## non-crystalline HfO2 layer over a non-crystalline InGaZnO4 underlayer, O atom (bonded to 1 H at 0.99 Å, 1 Zn at 1.99 Å and 1 Hf at 2.10 Å; bonded to the added H; 0.7 Å into the amorphous InGaZnO4 from the interface) at an O vacancy with added H (charge +3; 0.2 Å into the amorphous InGaZnO4 from the interface) in a stack
HSE06 ΔSCF results
remark: atoms' shifts narrowly missed their lab check; one small model of the interface; includes a wider rearrangement of the stack; atoms move off their sites; the passivant doesn't stay bonded at the defect
O 1s binding energy shift with respect to the same atom without the defect: 1.21 eV

## a-InGaZnO4 (low density, 4.75 g/cc), O atom (neighbours Zn at 1.84 Å (which has 3 O), Zn at 1.85 Å (4 O), Zn at 1.96 Å (4 O)), defect-free, melt-quenched sample 6
LAK ΔSCF on r2SCAN geometries results
remark: not checked against measurements; a learned potential made the glass
XPS chemical shift ΔE_b of the O 1s level relative to its mean in the defect-free film: -0.32 eV

## amorphous gallium zinc oxide with an atomic Ga:Zn ratio of 1:2, O atom (neighbours Ga at 1.86 Å (which has 4 O), Zn at 2.02 Å (4 O), Zn at 2.12 Å (4 O), Ga at 2.17 Å (4 O); 2.31 Å from the defect) at interstitial H (charge -1; as H on metal; nearest metals Ga at 1.6 Å, Zn at 1.8 Å, Zn at 2.8 Å, Ga at 2.9 Å and Ga at 2.9 Å)
LAK ΔSCF on r2SCAN geometries results
remark: not checked against measurements; a learned potential made the glass; usually not the lowest form at this charge; without the cell's charged background, about 0.2 eV higher per unit of positive charge
XPS chemical shift ΔE_b of the O 1s level relative to its mean in the defect-free film: -0.01 eV

## amorphous indium zinc oxide with an atomic In:Zn ratio of 1:1, O atom (neighbours Zn at 1.96 Å (which has 4 O), In at 2.08 Å (6 O), In at 2.17 Å (5 O), Zn at 2.31 Å (5 O); 2.68 Å from the defect) at an O vacancy (charge 0; the missing O was bonded to 2 In and 1 Zn; nearest metals In at 1.7 Å, Zn at 1.7 Å, In at 1.8 Å, Zn at 3.4 Å and Zn at 3.5 Å)
LAK ΔSCF on r2SCAN geometries results
remark: not checked against measurements; a learned potential made the glass
XPS chemical shift ΔE_b of the O 1s level relative to its mean in the defect-free film: -0.37 eV

## uncovered (111) face of iridium, O atom (in H2O; bonded to 2 H, and to Ir of the surface; donating an H bond to O) of reacted H2O2 (split into H2O (on Ir) and O (on Ir)), adsorbed at an areal density of 0.98/nm²
RPBE ΔSCF on r2SCAN+rVV10 geometries results
remark: not checked against measurements; other products may be lower
O 1s core-level shift relative to O bonded to H and O in gas-phase H2O2 (adsorbate-free surface's work function added): -2.30 eV

## amorphous indium gallium zinc oxide with an atomic ratio of In:Ga:Zn = 1:4:1, O atom (of a hydroxyl; neighbours Ga at 1.86 Å (which has 4 O), Ga at 1.96 Å (5 O); H at 0.989 Å; 0.99 Å from the defect) at interstitial H (charge -1; as a hydroxyl; nearest metals Ga at 2.4 Å, Ga at 2.4 Å, Ga at 2.4 Å, Ga at 2.5 Å and Ga at 2.8 Å)
HSE06 ΔSCF on r2SCAN geometries results
remark: a learned potential made the glass; it may ionize in a larger cell; metals trap two of the electrons, and in HSE06 such forms are almost never as stable as charge +1; without the cell's charged background, about 0.2 eV higher per unit of positive charge
XPS chemical shift ΔE_b of the O 1s level relative to its mean in the defect-free film: 1.33 eV

## HfO2/SiO2 on Si(001), O atom (bonded to 2 Si at 1.61 to 1.64 Å with an angle of 140°; 3.5 Å from the defect's centre; 0.8 Å into the amorphous SiO2 from the Si/SiO2 interface at the channel's lower face) at a Si dangling bond (backed by three Si) (charge 0; spin moment 1 μB; 0.7 Å into the Si from the Si/SiO2 interface at the channel's lower face) in a stack
HSE06 ΔSCF results
remark: atoms' shifts narrowly missed their lab check; one small model of the interface; the mean of any spin-split line
O 1s binding energy shift with respect to the same atom without the defect: -0.04 eV

## non-crystalline ZrO2 layer over a non-crystalline SiO2 underlayer, O atom (bonded to 3 Zr at 2.08 to 2.11 Å; 4.3 Å into the amorphous ZrO2 from the interface) in a stack
r2SCAN ΔSCF on HSE06 geometries results
remark: atoms' shifts narrowly missed their lab check; one small model of the interface
ΔBE(O 1s) vs. the amorphous ZrO2 interior mean: -0.38 eV

## low-cristobalite SiO2 (101) facet terminated by single silanols at 4.9/nm², O atom (in C2H5Cl2HfO2; bonded to H, C and Hf) of the adsorbed product of the step O-HfCl3* + glycol → O-HfCl2(OCH2CH2OH)* + HCl (earlier: HfCl4 binds at O-H and loses Cl as HCl), adsorbed at an areal density of 0.61/nm²
r2SCAN ΔSCF on r2SCAN+rVV10 geometries results
remark: not checked against measurements; the product may have lower forms
core-level O 1s binding-energy shift (relative to O bonded to H and C in gaseous glycol, the mean over its unlike such atoms): 1.36 eV
initial-state part of the O 1s shift (relative to O bonded to H and C in gaseous glycol, the mean over its unlike such atoms): 2.45 eV
final-state (screening) part of the O 1s shift (relative to O bonded to H and C in gaseous glycol, the mean over its unlike such atoms): -1.09 eV

## amorphous HfO2 on monolayer MoS2, O atom (bonded to 5 Hf at 2.10 to 2.71 Å; 4.4 Å from the defect's centre; 4.7 Å into the amorphous HfO2 from the interface) at an O vacancy (charge +2; 2.1 Å into the amorphous HfO2 from the interface) in a stack
PBEsol ΔSCF on HSE06+D3(BJ) geometries results
remark: atoms' shifts narrowly missed their lab check; one small model of the interface
O 1s binding energy shift with respect to the same atom without the defect: 0.36 eV
initial-state component of the O 1s CLS vs. the same atom in the defect-free cell: 0.41 eV
screening part of the defect-induced O 1s core-level shift (same atom, with vs. without the defect): -0.05 eV

## amorphous gallium zinc oxide with an atomic Ga:Zn ratio of 1:5, O atom (of a hydroxyl; neighbours Ga at 1.92 Å (which has 4 O), Zn at 2.01 Å (4 O); H at 0.985 Å; 0.99 Å from the defect) at interstitial H (charge -1; as a hydroxyl; nearest metals Ga at 2.4 Å, Zn at 2.5 Å, Zn at 2.5 Å, Zn at 2.6 Å and Zn at 3.0 Å)
LAK ΔSCF on r2SCAN geometries results
remark: a learned potential made the glass; it may ionize in a larger cell; metals trap two of the electrons, and in HSE06 such forms are almost never as stable as charge +1; includes a lasting rearrangement of the glass; without the cell's charged background, about 0.2 eV higher per unit of positive charge
XPS chemical shift ΔE_b of the O 1s level relative to its mean in the defect-free film: 0.92 eV

## Si(100)-(2×1):H,OH with one of each on every dimer and all OH along the same edge of the row, O atom (in C5H2F6O2; bonded to C, and to Si of the surface; accepting an H bond from O) of reacted hexafluoroacetylacetone (enol) (inserted into a surface Si-Si bond), adsorbed at an areal density of 0.85/nm²
r2SCAN ΔSCF on r2SCAN+rVV10 geometries results
remark: not checked against measurements; other products may be lower
core-level O 1s binding-energy shift (relative to O bonded to C in gaseous Hhfac): -2.12 eV
initial-state part of the O 1s shift (relative to O bonded to C in gaseous Hhfac): -0.41 eV
final-state (screening) part of the O 1s shift (relative to O bonded to C in gaseous Hhfac): -1.71 eV

## uncovered (0001) face of ruthenium, O atom (in Cl3OW; bonded to W, and to Ru of the surface) of reacted WOCl4 (split into Cl3OW (on Ru) and Cl (on Ru)), adsorbed at an areal density of 0.99/nm²
PBEsol ΔSCF on r2SCAN+rVV10 geometries results
remark: not checked against measurements; other products may be lower
ΔBE(O 1s) vs. O bonded to W in WOCl4(g) (adsorbate-free surface work function Φ added): -3.20 eV

## amorphous indium gallium zinc oxide with an atomic ratio of In:Ga:Zn = 2:1:2, O atom (of a hydroxyl; neighbours Ga at 1.93 Å (which has 5 O), Zn at 2.12 Å (5 O), In at 2.27 Å (5 O); H at 1.017 Å; 1.02 Å from the defect) at an O vacancy holding two H (charge +2; as one H on metal and a hydroxyl; the missing O was bonded to 2 In, 1 Ga and 1 Zn; nearest metals Zn at 1.9 Å, In at 2.2 Å, Ga at 2.4 Å, In at 2.6 Å and Zn at 3.2 Å)
HSE06 ΔSCF on r2SCAN geometries results
remark: a learned potential made the glass; without the cell's charged background, about 0.2 eV higher per unit of positive charge
XPS chemical shift ΔE_b of the O 1s level relative to its mean in the defect-free film: 1.77 eV

## amorphous indium gallium zinc oxide with an atomic ratio of In:Ga:Zn = 4:2:3, O atom (neighbours Zn at 1.95 Å (which has 4 O), Zn at 2.04 Å (4 O), In at 2.13 Å (6 O), In at 2.32 Å (6 O)), defect-free, melt-quenched sample 5
LAK ΔSCF on r2SCAN geometries results
remark: not checked against measurements; a learned potential made the glass
XPS chemical shift ΔE_b of the O 1s level relative to its mean in the defect-free film: -0.25 eV

## amorphous indium gallium oxide with an atomic In:Ga ratio of 3:1, O atom (neighbours In at 2.13 Å (which has 6 O), In at 2.17 Å (6 O), In at 2.26 Å (6 O), In at 2.39 Å (5 O); 3.6 Å from the defect) at interstitial H (charge -1; as H on metal; nearest metals In at 1.9 Å, In at 2.0 Å, Ga at 3.0 Å, In at 3.1 Å and In at 3.4 Å)
LAK ΔSCF on r2SCAN geometries results
remark: not checked against measurements; a learned potential made the glass; usually not the lowest form at this charge; includes a lasting rearrangement of the glass; without the cell's charged background, about 0.2 eV higher per unit of positive charge
XPS chemical shift ΔE_b of the O 1s level relative to its mean in the defect-free film: -0.18 eV

## amorphous indium gallium zinc oxide with an atomic ratio of In:Ga:Zn = 3:1:2, O atom (neighbours Ga at 1.84 Å (which has 4 O), Zn at 1.95 Å (4 O), Ga at 1.96 Å (5 O); 2.96 Å from the defect) at an O vacancy (charge 0; the missing O was bonded to 1 In, 1 Ga and 2 Zn; nearest metals In at 1.4 Å, Zn at 1.8 Å, Zn at 2.6 Å, Ga at 3.0 Å and Ga at 3.6 Å)
LAK ΔSCF on r2SCAN geometries results
remark: not checked against measurements; a learned potential made the glass
XPS chemical shift ΔE_b of the O 1s level relative to its mean in the defect-free film: 0.26 eV

## (001)Si/SiO2 structure (model no. 3), O atom (bonded to 2 Si at 1.56 to 1.75 Å with an angle of 136°; 2.3 Å from the defect's centre; 3.1 Å into the amorphous SiO2 from the interface) at interstitial H (charge -1; 4.5 Å into the amorphous SiO2 from the interface) in a stack
PBEsol ΔSCF on HSE06 geometries results
remark: atoms' shifts narrowly missed their lab check; one small model of the interface
O 1s binding energy shift with respect to the same atom without the defect: -2.54 eV
initial-state component of the O 1s CLS vs. the same atom in the defect-free cell: -2.23 eV
screening part of the defect-induced O 1s core-level shift (same atom, with vs. without the defect): -0.31 eV

## amorphous In-Ga-Zn oxide (In:Ga:Zn = 5:1:6), O atom (neighbours Zn at 2.03 Å (which has 4 O), In at 2.10 Å (5 O), In at 2.11 Å (6 O), In at 2.17 Å (6 O); 3.94 Å from the defect) at an O vacancy holding one H (charge -1; as H on metal; the missing O was bonded to 1 In and 3 Zn; nearest metals Zn at 1.6 Å, Zn at 1.8 Å, In at 2.0 Å, Zn at 2.2 Å and Zn at 3.1 Å)
HSE06 ΔSCF on r2SCAN geometries results
remark: not checked against measurements; a learned potential made the glass; it may ionize in a larger cell; metals trap two of the electrons, and in HSE06 such forms are almost never as stable as charge +1; without the cell's charged background, about 0.2 eV higher per unit of positive charge
XPS chemical shift ΔE_b of the O 1s level relative to its mean in the defect-free film: -0.11 eV

## bare (010) face of beta-Ga2O3, O atom (in C5HF6O2; bonded to C, and to Ga of the surface) of reacted hexafluoroacetylacetone (enol) (split into C5HF6O2 (on Ga and O) and H (on O)), adsorbed at an areal density of 0.73/nm²
r2SCAN ΔSCF on r2SCAN+rVV10 geometries results
remark: not checked against measurements; the surface is metastable, as it has a lower form; other products may be lower
core-level O 1s binding-energy shift (relative to O bonded to C in gaseous Hhfac): -1.46 eV
initial-state part of the O 1s shift (relative to O bonded to C in gaseous Hhfac): -0.49 eV
final-state (screening) part of the O 1s shift (relative to O bonded to C in gaseous Hhfac): -0.97 eV

## amorphous indium gallium oxide with an atomic In:Ga ratio of 1:5, O atom (of a hydroxyl; neighbours Ga at 1.94 Å (which has 5 O), Ga at 2.16 Å (5 O); H at 0.978 Å; 0.98 Å from the defect) at interstitial H (charge -1; as a hydroxyl; nearest metals Ga at 2.6 Å, Ga at 2.6 Å, Ga at 2.7 Å, Ga at 2.8 Å and Ga at 2.8 Å)
r2SCAN ΔSCF results
remark: a learned potential made the glass; metals trap two of the electrons, and in HSE06 such forms are almost never as stable as charge +1; includes a lasting rearrangement of the glass; without the cell's charged background, about 0.2 eV higher per unit of positive charge
XPS chemical shift ΔE_b of the O 1s level relative to its mean in the defect-free film: 0.28 eV

## tetragonal rutile SnO2, In at the Sn position, charge -1, atom: O with 2 Sn at 2.01 to 2.03 Å and 1 In at 2.15 Å, 2.1 Å from the defect
PBEsol ΔSCF on r2SCAN geometries results
remark: such values missed their lab check
ΔBE(O 1s) vs. defect-free bulk: -0.74 eV

## amorphous indium gallium zinc oxide with an atomic ratio of In:Ga:Zn = 1:3:6, O atom (neighbours Ga at 1.83 Å (which has 4 O), Zn at 1.89 Å (4 O), Zn at 1.95 Å (4 O)), defect-free, melt-quenched sample 2
HSE06 ΔSCF on r2SCAN geometries results
remark: not checked against measurements; a learned potential made the glass
XPS chemical shift ΔE_b of the O 1s level relative to its mean in the defect-free film: -0.22 eV

## TiN(001)/m-HfO2(010)/TiN(001) stack with 3.7 extra O atoms per nm², O atom (bonded to 3 Hf at 2.07 to 2.27 Å; 2.3 Å from the defect's centre; 4.7 Å into the monoclinic HfO2(010) from the electrode's outer plane) at an O vacancy (4.3 Å into the monoclinic HfO2(010) from the electrode's outer plane) in a stack
PBEsol ΔSCF on r2SCAN geometries results
remark: atoms' shifts narrowly missed their lab check; one small model of the interface; includes a wider rearrangement of the stack; the shift's zero is unsure by a few tenths of an eV
O 1s XPS chemical shift relative to the average binding energy 3–5.5 Å from the metal electrode in defect-free monoclinic HfO2(010): 0.03 eV
initial-state binding-energy shift ΔE_init of O 1s w.r.t. the site average in pristine m-HfO2(010) at a distance of 3 to 5.5 Å from the metal: 0.15 eV
core-hole screening contribution to the O 1s BE shift, referenced to the average over sites 3–5.5 Å from the metal in defect-free m-HfO2(010): -0.12 eV